DFT results

CuAu2Te4 in C2/m | DFT (PBEsol) | length of lattice vector a 12.85 Å | b-axis lattice constant 4.246 Å | lattice parameter c 7.374 Å